Calculated properties

formula	case	functional	remark	log10 of the rate constant of crossing the barrier in s⁻¹ (from the adsorbed state, 100 °C)	log10 of the rate constant of crossing the barrier in s⁻¹ (from the adsorbed state, 200 °C)	log10 of the rate constant of crossing the barrier in s⁻¹ (from the adsorbed state, 300 °C)	log10 of the rate constant of crossing the barrier in s⁻¹ (from the adsorbed state, 400 °C)
α-cristobalite SiO2(101) with 4.9 single silanols per nm²	reaction O-TaCl4* + BEt3 → O-TaEtCl3* + BEt2Cl (ligand swap with a co-reactant; following O-H* + TaCl5 → O-TaCl4* + HCl; the grafted Ta is bonded to one O and one OH of the surface), 1.63 nm² cell	transition-state theory on rev-vdW-DF2//r²SCAN+rVV10	not checked against measurements; a higher saddle may lie on the way	-2.2	0.9	3.0	4.5